First-principles data

When CrMnTeO₆ in C2/c is calculated with HSE, the theoretical band gap is 1.41 eV. When RhCaSr₂O₆ in P2₁/c is calculated with HSE, the theoretical band gap is 1.32 eV. When MgCu₇Y₈O₂₀ in P1 is calculated with HSE, the theoretical band gap is 3.16 eV. We ran HSE on KWF5 in C2/c and found that its theoretical band gap is 2.59 eV. We ran HSE on Al₁₁AgO₁₇ in Ama2 and found that its theoretical band gap is 4.92 eV. When Sc₃O₂N in Immm is calculated with r²SCAN, the theoretical band gap is 0.00 eV. We ran r2SCAN+rVV10 on BiTlFr₂Cl₆ in P2₁/c and found that its theoretical band gap is 2.61 eV. When C₁₁H₁₁CdN₃O₈ in P-1 is calculated with HSE, the theoretical band gap is 3.12 eV. When AuMnLa₂N in P4/mmm is calculated with r²SCAN, the theoretical band gap is 0.00 eV. We ran HSE on Nb₂AgS₄ in P3m1 and found that its theoretical band gap is 0.00 eV. When ZnRhLaSi₂ in I-4m2 is calculated with HSE, the theoretical band gap is 0.00 eV. We ran HSE on CuYb₂Li₇N₄ in Imm2 and found that its theoretical band gap is 0.00 eV.